Computed values

r²SCAN+rVV10 run on Pca21 ZrO₂(001) capacitor with LaO-terminated LaNiO₃(001) electrodes under short-circuit boundary conditions, 8 cation planes thick, cubic perovskite LaNiO3 strained to fit the film, abrupt single-domain model, polarization counted from cubic fluorite (remark: not checked against measurements; the electrode is strained by up to 5.7%; an electrode reconstructed) finished: out-of-plane electric field Ez inside the film (negative if antiparallel to P) = -1.8 MV/cm
transition-state theory on optB88-vdW//r²SCAN+rVV10 run on amorphous Al₂O₃ with 7.2×10¹⁴ OH/cm², reaction O-H* + WCl5 → O-WCl4* + HCl, 1.11 nm² surface unit cell, gas-phase pressure of 10 Pa (remark: r2SCAN+rVV10 missed its lab check on sticking probabilities; a lower path may exist; includes a surface proton's move; one patch of a glass that a learned potential made; the adsorbed molecule has a nearly broken bond; the slab has a lower form; with estimated vibrations) finished: Arrhenius activation energy of the reaction from the adsorbed state at 250 °C = 0.76 eV, log10 of the forward rate constant from the adsorbed state (s⁻¹) at 250 °C = 6.4
r²SCAN+rVV10//rev-vdW-DF2 run on on Mo(110), the step Mo(cyclo-CCHCHCHCHCH)(C₆H₆)(a) → Mo(C₆H₆)(a) + cyclo-CCHCHCHCHCH(a) (remark: this method puts whole depositions too far uphill) finished: ΔE of reaction with adsorbates at infinite separation = 0.29 eV
HSE06 on r²SCAN geometries run on α-quartz SiO2(0001) with 9.7 F per nm², recoil ejection of F from the surface, outermost F coordinated to 1 Si of the surface, kicked straight out along the normal, lateral cell area 1.44 nm², 0 K (remark: not checked against measurements) finished: frozen-geometry removal energy E_rem of neutral F = 6.87 eV
r²SCAN ΔSCF on r²SCAN+rVV10 geometries run on Si₃N₄(0001) (β phase, NH₂: 6.0 nm⁻², NH: 6.0 nm⁻²), surface N atom (bonded to 2 H and Si, and to Hf of the adsorbate; 0.2 Å above the adsorbate-free surface's top heavy atom) beside the adsorbed product of the step N-H* + Hf(NEtMe)4 → N-Hf(NEtMe)3* + HNEtMe, at a coverage of 0.67/nm² (remark: its lab check passed, but had no case like this; the product may have lower forms) finished: N 1s binding energy (referenced to the vacuum level of the adsorbate-free surface, calibrated to one measured line) = 402.58 eV, binding energy offset of the nitrogen 1s photoemission peak from the substrate's own peak = 2.16 eV, initial-state term of ΔEB(N 1s) relative to the substrate line = 1.48 eV, final-state term of ΔEB(N 1s) relative to the substrate peak = 0.68 eV
PBE0-D3(BJ)//ωB97X-D3(BJ) run on gaseous Mo(CO)5(N2), name: pentacarbonyl(dinitrogen)molybdenum (remark: not checked against measurements) finished: first adiabatic ionization energy = 8.23 eV, electron affinity at the fixed neutral geometry = 0.57 eV, adiabatic electron affinity (AEA) with the anion as a loose complex of fragments = 1.18 eV, vertical photodetachment energy of the anion (loosely associated fragments) = 2.25 eV
r²SCAN+rVV10 run on one Rh atom on free-standing monolayer InSe with one Se vacancy in the upper face, where it lands from below (remark: this method missed its lab check) finished: height above the mid-plane of the sheet = -3.37 Å
CCSD(T)//ωB97X-D3(BJ) run on gaseous Sc(OMe), name: methoxoscandium (remark: not checked against measurements; spin-contaminated) finished: first adiabatic ionization energy = 6.55 eV, electron affinity at the fixed neutral geometry = 0.10 eV, adiabatic electron affinity EA_ad = 0.28 eV
transition-state theory on r²SCAN+rVV10 run on Si(100)-(2×1), with one Cl on each dimer atom, etch step (*Si)2(*SiCl)SiCl + Br2(g) → (*Si)2SiBrCl + *SiBrCl (Br2 breaking the Si-Si dimer bond), 1.18 nm² cell (remark: this method missed its lab check on barriers; a lower path may exist) finished: log10 of the elementary-step rate per free surface site in s⁻¹ from the gas at p = 1 Torr and T = 25 °C = -6.8, log10 of the elementary-step rate per free surface site in s⁻¹ from the gas at p = 1 Torr and T = 250 °C = -3.0, log10 of the elementary-step rate per free surface site in s⁻¹ from the gas at p = 1 Torr and T = 600 °C = -0.8, log10(k/s⁻¹) for barrier crossing from the adsorbed state at 25 °C = 0.6, log10(k/s⁻¹) for barrier crossing from the adsorbed state at 250 °C = 5.5
RPBE + transition-state theory with a kT/h prefactor run on normal Ga-O bond near the interface of a-HfO₂ on a-InGa₃Zn₂O₈, 2.2 Å into the amorphous InGa3Zn2O8 from interface 1, total charge 0, reaction: Ga-O + H2 → Ga-H + H-O (remark: one path at one site in one model; the bonds that change differ from those named; not checked against measurements) finished: lg(kf/s⁻¹), ZPE-corrected, at 125 °C = -4.4, lg(kf/s⁻¹), ZPE-corrected, at 400 °C = 2.9, log10 of the backward rate constant in s⁻¹, including ZPE correction, at 125 °C = -1.9, log10 of the backward rate constant in s⁻¹, including ZPE correction, at 400 °C = 4.4
LAK on r²SCAN geometries run on amorphous InGaZnO4, Zn atom (bonded to 4 O; 2.95 Å from the defect) at interstitial H (charge -1; as a hydroxyl; nearest metals Zn at 2.4 Å, Zn at 2.5 Å, In at 2.6 Å, Zn at 3.0 Å and Ga at 3.4 Å) (remark: such values missed their lab check; a learned potential made the glass; metals trap two of the electrons, and in HSE06 such forms are almost never as stable as charge +1) finished: ⁶⁷Zn quadrupolar coupling constant C_Q = 32.3 MHz
DFT-r2SCAN run on zinc-blende SiGe (space group F-43m), Co on Si's site, an ordered alloy, net spin 2 μB at charge -1 and 3 μB at charge -2 (remark: such values missed their lab check) finished: emission FWHM at 0 K for electron capture in charge state -1 = 0.08 eV, emission FWHM at 0 K for hole capture in charge state -2 = 0.05 eV
DFT-PBEsol run on Sc-doped monoclinic Hf₀.₅Zr₀.₅O₂ (P21/c) with Sc on 6.25% of cation sites and charge-compensating vacancies on 1.56% of O sites, zero stress, one Hf₁₅Zr₁₅Sc₂O₆₃ special quasirandom structure (SQS) (remark: not checked against measurements) finished: minimum pseudocubic lattice parameter = 5.120 Å, median of the three pseudocubic lattice parameters = 5.181 Å, long-axis lattice parameter of the pseudocubic cell = 5.286 Å
r²SCAN on r²SCAN+rVV10 geometries run on bare Ru(0001), surface Ru atom (bonded to H and 9 Ru; level with the adsorbate-free surface's top heavy atom) beside intact adsorbed AlEt3, coverage 0.99 per nm² (remark: partly dissociated, with a bond stretched by over 18%) finished: atoms-in-molecules (AIM) charge on Ru in the ground state = 0.00 e, Bader charge on Ru in the core-hole state, including the charge of the hole = -0.27 e
scalar-relativistic Hartree-Fock run on an isolated pair of neutral Al and Cs atoms, lowest electronic state found, relative to the separate atoms (remark: not checked against measurements) finished: interaction energy at a separation of 0.25 Å = 7581.5 eV, interaction energy at a separation of 0.3 Å = 5060.7 eV, interaction energy at a separation of 0.35 Å = 3493.5 eV, interaction energy at a separation of 0.4 Å = 2463.8 eV, interaction energy at a separation of 0.45 Å = 1791.3 eV, interaction energy at a separation of 0.5 Å = 1339.4 eV
B3LYP-D4/C-PCM with no outer waters run on [Cu(C₃H₃NS)(H₂O)₃]⁺ in aqueous solution, distorted tetrahedral, singlet, ligand bound by 1 ring N; ligand, in any protonation state: thiazole finished: highest ν_harm = 3840 1/cm